## Au3Ag5S4 in P1
r2SCAN meta-GGA results
average QTAIM atomic volume of Ag: 20.5 Å³
average QTAIM atomic volume of Au: 26.4 Å³
average QTAIM atomic volume of S: 22.5 Å³

## IrV3N in Cmcm
r2SCAN meta-GGA results
average QTAIM atomic volume of V: 9.5 Å³
average QTAIM atomic volume of Ir: 21.4 Å³
average QTAIM atomic volume of N: 9.4 Å³

## AcNaF4 in P4/mmm
r2SCAN meta-GGA results
average QTAIM atomic volume of Na: 9.0 Å³
average QTAIM atomic volume of Ac: 21.1 Å³
average QTAIM atomic volume of F: 16.5 Å³

## SnZnAg6Ba2 in R-3m
r2SCAN meta-GGA results
average QTAIM atomic volume of Ba: 31.1 Å³
average QTAIM atomic volume of Ag: 25.1 Å³
average QTAIM atomic volume of Zn: 16.1 Å³
average QTAIM atomic volume of Sn: 31.0 Å³

## C10H11NO4S in P-1
r2SCAN+rVV10 results
average QTAIM atomic volume of C: 9.2 Å³
average QTAIM atomic volume of H: 6.1 Å³
average QTAIM atomic volume of O: 16.9 Å³
average QTAIM atomic volume of N: 7.1 Å³
average QTAIM atomic volume of S: 26.6 Å³

## C17H9ClN2O2 in P-1
r2SCAN+rVV10 results
average QTAIM atomic volume of C: 9.8 Å³
average QTAIM atomic volume of H: 6.1 Å³
average QTAIM atomic volume of O: 18.9 Å³
average QTAIM atomic volume of N: 13.4 Å³
average QTAIM atomic volume of Cl: 29.8 Å³

## SrRh4Sn2 in P42/mnm
r2SCAN meta-GGA results
average QTAIM atomic volume of Sr: 18.1 Å³
average QTAIM atomic volume of Rh: 18.9 Å³
average QTAIM atomic volume of Sn: 20.1 Å³

## Mg2Cu2In in P4/mbm
r2SCAN meta-GGA results
average QTAIM atomic volume of Mg: 6.2 Å³
average QTAIM atomic volume of Cu: 23.0 Å³
average QTAIM atomic volume of In: 27.4 Å³